Simulation summary

LaCo2Zn5 [Immm], (010) surface, 3.6 Å film by HSE06 (remark: doubtful: it includes the strain energy of another functional's geometry) -> γ_surf 1.2 J/m²
RaB2SnO6 [R-3], neutral Ra vacancy, 40-atom cell, from the pure elements by optB88-vdW (remark: doubtful: it includes the strain energy of another functional's geometry) -> energy of formation 10.8 eV
ZnRhRuTi [F-43m] by PBEsol -> average volume per atom 14 Å^3/atom
Zn3Be2SSe4 [Cm], neutral Be vacancy (next to 2 S and 2 Se), pure-element reservoirs, 30-atom supercell by PBEsol -> energy of formation 3.3 eV
PtMgBa2O6 [Fm-3m], neutral Ba vacancy, 30-atom simulation cell by HSE06 -> electronic DOS in a window of about ±0.4 eV centered on the Fermi energy 0.551 states/eV per atom
WRu5 [P-62m], (10-10) surface, 8.2 Å film by r²SCAN -> electronic DOS in a window of about ±0.2 eV centered on the Fermi energy 1.225 states/eV per atom
VNaF4 [P2_1/c], substitutional Cl on the F site (site 3 of 4), 1 out of 32 by r²SCAN -> energy of substitution 2.7 eV
Sn4CuAu3 [P-3m1], substitutional Bi on the Sn site (site 1 of 4), 1 out of 24 by SG4 (remark: doubtful: it includes the strain energy of another functional's geometry) -> energy of substitution 0.4 eV
HfZrAg2 [P4mm] by AM05 -> electronic DOS in a window of about ±0.4 eV centered on the Fermi energy 0.532 states/eV per atom
Mo3WNb [I4mm], (110) slab, 8.9 Å slab by HSE06 -> electronic DOS in a window of about ±0.2 eV centered on the Fermi energy 0.611 states/eV per atom
PtCaGe [P2_1/c], (001) slab, 7.0 Å slab by PBEsol -> γ_surf 1.4 J/m²
V2NiS4 [C2/m], (001) slab, 15.6 Å slab by r²SCAN -> electronic DOS in a window of about ±0.2 eV centered on the Fermi energy 0.716 states/eV per atom